PET-MAD-S 1.6 (machine-learned potential) run on orthorhombic Ba₂Br₅ (Ibam, #72) finished: formation energy per atom = -2.30 eV/atom
PET-OMAD-S (machine-learned potential) run on cubic NbAg₃S₄ (I4̄3m, #217) finished: formation energy per atom = -0.31 eV/atom
HSE run on BeAgAuGeO4 (I-4) finished: formation energy per atom = -1.19 eV/atom
PET-OMAD-S (machine-learned potential) run on rhombohedral InScRb₂Br₆ (R3̄, #148) finished: formation energy per atom = -1.65 eV/atom
HSE run on monoclinic CdCu₂SiSe₃Te (Cm, #8) finished: formation energy per atom = -0.47 eV/atom
PET-OMat-S (machine-learned potential) run on Zr5Ru (Cmmm) finished: formation energy per atom = -0.19 eV/atom
r²SCAN run on SnGeSe4 (P-42c) finished: formation energy per atom = -0.34 eV/atom
r²SCAN run on orthorhombic Ni₆TiZr (Cmmm, #65) finished: formation energy per atom = -0.37 eV/atom
HSE06+D3(BJ) run on trigonal Pt₂NbS₃Se₃ (P3m1, #156) finished: formation energy per atom = -0.63 eV/atom
vdW-DF-C09 run on trigonal Zn₂Au₂LuMg (P3̄m1, #164) finished: formation energy per atom = -0.54 eV/atom
vdW-DF-cx run on orthorhombic Al₄V₃MnY₂C₂ (Fmmm, #69) (remark: not the ground state; doubtful: it includes the strain energy of another functional's geometry) finished: formation energy per atom = -0.35 eV/atom
SG4 run on monoclinic Ge₂BiGaTe₅ (Cm, #8) finished: formation energy per atom = -0.09 eV/atom
HSE run on hexagonal Cd₃ZnLa₂ (P6̄m2, #187) finished: formation energy per atom = -0.39 eV/atom
HSE run on Cs2KAlCl6 (Fm-3m) (remark: doubtful: it includes the strain energy of another functional's geometry) finished: formation energy per atom = -1.96 eV/atom
GGA-PBEsol run on orthorhombic Al₃ZnTi₂ (Cmmm, #65) finished: formation energy per atom = -0.41 eV/atom
GGA-PBEsol run on tetragonal Sc₂SbTe (P4/mmm, #123) finished: formation energy per atom = -1.10 eV/atom
r2SCAN+rVV10+SOC run on rhombohedral SnPbS₂ (R3̄m, #166) finished: formation energy per atom = -0.55 eV/atom
GGA-PBEsol run on cubic RhPtFeGe (F4̄3m, #216) finished: formation energy per atom = -0.15 eV/atom
r²SCAN run on tetragonal HfGeAs (P4/nmm, #129) finished: formation energy per atom = -0.72 eV/atom
r²SCAN run on rhombohedral NiPtLaSi (R3m, #160) finished: formation energy per atom = -0.90 eV/atom
GGA-PBEsol run on monoclinic NbP₂ (C2/m, #12) finished: formation energy per atom = -0.80 eV/atom
GGA-PBEsol run on orthorhombic Ag₂RbF₃ (Immm, #71) finished: formation energy per atom = -1.45 eV/atom
HSE06+D3(BJ) run on trigonal WTaSe₃Te (P3m1, #156) finished: formation energy per atom = -0.60 eV/atom
r²SCAN run on rhombohedral PbSi₈C (R3m, #160) finished: formation energy per atom = 0.37 eV/atom